Calculated properties

crystal	space group	functional	remark	energy relative to the composition-weighted average of BaTiO3 and SrTiO3 in their P4mm forms [meV atom⁻¹]
tetragonal BST50	I4mm	r2SCAN	doubtful: the cell and its end members may not have kept one structure	9.020